Computed values

Task: estimate the r²SCAN result for Y2Hf5O13 (space group P1).
Answer: density 8.93 g/cm³, energy above competing phases 59 meV/atom and cohesive energy 7.63 eV/atom

Task: estimate the r²SCAN result for CaBi4Ti4O15 (space group Cmc21).
Answer: density 7.19 g/cm³, energy above competing phases -3 meV/atom and cohesive energy 5.56 eV/atom